Computed values

crystal & system & theory & remark & result \\
\hline
SiCl₄ adsorbed on the hydroxylated α-Al₂O₃ (0001) surface (15.3 bridging OH nm⁻²) & molecular adsorption, coverage 0.73 nm⁻² & RPA@PBEsol//r2SCAN+rVV10 & not checked against measurements & binding energy to the surface (negative if bound) -0.30 eV \\
Mo(CO)₆ adsorbed on Mo(110) with an O precoverage of 11.4 nm⁻² & lateral cell area: 1.75 nm² & r2SCAN+rVV10//rev-vdW-DF2 & the same calculation in rev-vdW-DF2 missed its lab check on clean surfaces; the layer rearranges into a higher form than its reference, and a lower one may exist; the layer has a lower arrangement that the search missed & ΔE_ads (negative for stable adsorption) -1.76 eV; adsorption energy relative to that on the clean surface (positive = destabilized) 3.50 eV \\
Hf(NEtMe)4 adsorbed on β-Si3N4(0001) with 6.0 NH2 and 6.0 NH per nm² & molecular adsorption, coverage 0.67 nm⁻² & RPBE-D3//r2SCAN+rVV10 & not checked against measurements & binding energy to the surface (negative if bound) -0.94 eV \\
Si(nPr)(OMe)3 adsorbed on dried amorphous SiO2, with strained, exposed Si and 1.4 free OH per nm² & coverage 0.69 per nm², intact & rev-vdW-DF2//r2SCAN+rVV10 & the same calculation in r2SCAN+rVV10 missed its lab check; one small patch, and a learned potential made the glass; the surface is metastable, as it has a lower form & binding energy to the surface (negative if bound) -1.82 eV \\
CdMe2 adsorbed on bare Cu(111) & molecular adsorption, coverage 1.14 nm⁻² & r2SCAN+rVV10 & this method missed its lab check; at best metastable, as a reacted form is lower in r2SCAN+rVV10 & binding energy to the surface (negative if bound) -0.89 eV \\
H₂ adsorbed on the (110) facet of Al₃Ti with Al as the terminating layer & - & RPBE//rev-vdW-DF2 & the same calculation in rev-vdW-DF2 missed its lab check & ΔE_ads (negative for stable adsorption) 0.01 eV \\
NEt3 adsorbed on bare Ru(0001) & molecular adsorption, coverage 0.99 nm⁻² & vdW-DF2 & the same calculation in r2SCAN+rVV10 missed its lab check & binding energy to the surface (negative if bound) -0.75 eV \\
CH₄ on am-HfO₂ with a surface OH concentration of 6.7×10¹⁴ cm⁻² & molecular adsorption, coverage 0.84 nm⁻² & RPA@PBEsol//r2SCAN+rVV10 & not checked against measurements; one small patch, and a learned potential made the glass & binding energy to the surface (negative if bound) -0.19 eV \\
Zn(C₂H₅)(hfac)/Ir(111) & hfac: hexafluoroacetylacetonate & optB88-vdW//rev-vdW-DF2 & the same calculation in rev-vdW-DF2 missed its lab check; some starts fell apart, so it may be short-lived & ΔE_ads (negative for stable adsorption) -2.60 eV; formation energy referenced to solid Zn and gas-phase CH₄, H₂O, HF and H₂ 8.35 eV \\
Zr(NEtMe)4 adsorbed on bare Ge(100), with buckled dimers (p(2×2)) & molecular adsorption, coverage 0.39 nm⁻² & ωB97M-V//r2SCAN+rVV10 & the same calculation in r2SCAN+rVV10 missed its lab check & binding energy to the surface (negative if bound) -3.01 eV \\
SiMe4 adsorbed on Si(111), with one CH3 on each top Si atom & coverage 0.87 per nm², intact & ωB97M-V//r2SCAN+rVV10 & not checked against measurements & binding energy to the surface (negative if bound) -0.32 eV \\
HCHO adsorbed on Co(0001) & - & optB88-vdW//rev-vdW-DF2 & the same calculation in rev-vdW-DF2 missed its lab check & ΔE_ads (negative for stable adsorption) -1.03 eV; formation energy relative to CH₄(g), H₂O(g) and H₂(g) 1.23 eV \\
Si₀.₅Ge₀.₅(100)-(2×1) with H-capped dimers (one H per dimer atom) and adsorbed TaCl₅ & molecular adsorption, coverage 0.82 nm⁻² & ωB97M-V//r2SCAN+rVV10 & not checked against measurements; one random arrangement of the alloy & binding energy to the surface (negative if bound) -0.89 eV \\
TiBr4 adsorbed on N/Ti-terminated TiN(100) & - & rev-vdW-DF2 & this method missed its lab check & ΔE_ads (negative for stable adsorption) -3.78 eV; ΔE_f (vs. Ti(s), HBr(g), H₂(g)) -8.67 eV \\
N₂ adsorbed on the (110) facet of Mo₅Si₃ with Si as the terminating layer & - & r2SCAN+rVV10//rev-vdW-DF2 & the same calculation in rev-vdW-DF2 missed its lab check & ΔE_ads (negative for stable adsorption) -0.50 eV; formation energy (reference species: NH₃(g), H₂(g)) 1.48 eV \\
NH3 adsorbed on fluorinated anatase TiO2(001), with 4.7 terminal F per nm² & coverage 0.78 per nm², intact & r2SCAN+rVV10 & not checked against measurements; the real surface's reconstruction is left out & binding energy to the surface (negative if bound) -1.33 eV \\
IrCl₃/IrSi(011), Si-terminated, axes b < a < c & - & r2SCAN+rVV10//rev-vdW-DF2 & the same calculation in rev-vdW-DF2 missed its lab check; a bond is so stretched that an adsorbate may be little more than its pieces; some starts fell apart, so it may be short-lived & ΔE_ads (negative for stable adsorption) -4.98 eV; ΔE_f (vs. Ir(s), HCl(g), H₂(g)) -1.67 eV \\